Simulation summary

At the r2SCANh level, Zr3WN6 (Iba2) shows a volume of 12.6 Å³/atom. At the DFT (r2SCAN) level, the SrS$_{3}$(1 1 1) surface (P$\bar{4}$2$_{1}$m) shows a surface energy of 0.40 J/m2. At the DFT (r2SCAN) level, the A15 Ta$_{3}$Au(3 2 1) surface shows a work function of 4.04 eV. At the DD-r2SCANH with spin-orbit coupling level, Y$_{5}$ScN$_{6}$ (C2/m) shows a calculated band gap of 1.08 eV. At the r2SCAN+rVV10 level, the Mg$_{2}$AuInTe$_{4}$(1 0 1) surface (I$\bar{4}$2m) shows a surface energy of 0.42 J/m2. At the DFT (r2SCAN) level, the Hf$_{2}$Ga$_{2}$Al(3 1 1) surface (Fdd2) shows a surface energy of 1.92 J/m2. According to DFT (r2SCAN), Ba$_{8}$Sr$_{8}$Ga$_{16}$O$_{39}$(O$_{2}$) (P1) (spin-unpolarized) has a volume of 15.3 Å³/atom. At the DFT (r2SCAN) level, the (11-26) surface of Na6PdSn2 (R-3m) shows a surface energy of 0.40 J/m2. According to DFT (r2SCAN), SrCu3Si2 (C2/m) has a volume of 16.7 Å³/atom. According to HSE06+D3, DyWO$_{4}$ (P2/c) (remark: 4f levels left out) has a calculated least direct gap of 1.71 eV and a calculated band gap with spin-orbit coupling of 1.48 eV. According to DFT (r2SCAN), the K$_{4}$Au$_{8}$Ga(3 1 0) surface (C2/m) has a surface energy of 0.51 J/m2. According to DFT (r2SCAN), BaAlH$_{5}$ (Pna2$_{1}$) has a volume of 11.7 Å³/atom. At the the study of a defect (r2SCAN+rVV10, against HSE06's band edges, with one trapped carrier's self-interaction removed) level, the point defect $\mathrm{C_{As}}$ in Ca$_{3}$GaAs$_{3}$ (Pnma) shows a defect's formation energy in mid-gap, under the growth that favours it of 2.69 eV. At the DFT (r2SCAN) level, ZrMoMn (Cmcm) shows a shear modulus of 65 GPa and a Young's modulus of 170 GPa. At the RPBE level, the Sr$_{3}$Al$_{2}$Si$_{2}$(0 0 1) surface (Immm) shows an adsorption energy of H by RPBE of 0.02 eV. According to r2SCAN+rVV10, KLiSe (P4/nmm) has a net moment of 0.00 μB/atom.